DFT results

Bi2FeLa6 (P-62m) (in the unit cell of Y6FeBi2) was studied in vdW-DF2, where its density of states within about 0.2 eV of the Fermi level equals 1.559 states/eV per atom.

Within DFT (PBEsol), Ag5ScAs (P4/mmm) ((001) biaxial strain, ε_∥ = +2%, ε_⊥ = 0) is found to have a density of states within about 0.2 eV of the Fermi level of 0.527 states/eV per atom, an energy relative to the unstrained cell of 8.504 meV/atom and a mean in-plane stress, positive in tension of 3.489 GPa.

AlV2 (I4/mcm) was studied in SOGGA, where its density of states within about 0.2 eV of the Fermi level equals 0.920 states/eV per atom, its spin polarisation near the Fermi level equals 1.94 %, its largest spin moment on one atom equals 0.257 μB and its energy relative to the I4/mmm structure equals 276.1 meV/atom.

Within HSE06 hybrid DFT, ReMoP2 (P63/mmc) is found to have a density of states within about 0.2 eV of the Fermi level of 0.287 states/eV per atom, a shear modulus (Hill average) of 147.3 GPa, a Young's modulus (Hill average) of 373.0 GPa, an elastic constant C11 of 379.8 GPa, an elastic constant C12 of 167.3 GPa and an elastic constant C13 of 199.3 GPa.

Within r²SCAN+rVV10, Sn2NbS3Te2Se (Cm) (remark: doubtful) is found to have a density of states within about 0.2 eV of the Fermi level of 0.345 states/eV per atom.

Within r²SCAN+D3(BJ)-ATM, Ag3Nb4 (P6/mmm) (in the unit cell of Nb4Cu3) is found to have a density of states within about 0.2 eV of the Fermi level of 0.813 states/eV per atom.

Within r2SCAN meta-GGA, Ca5Pt4 (C2/m) (+1.5% biaxial strain in the (001) plane) (remark: doubtful: the k-mesh, or the interpolation on it, may be too coarse) is found to have a density of states within about 0.2 eV of the Fermi level of 0.257 states/eV per atom.

AgNiSrSi (R3m) was studied in DFT-LDA, where its density of states within about 0.2 eV of the Fermi level equals 0.498 states/eV per atom and its mean Fermi velocity equals 5.549 10⁵ m/s.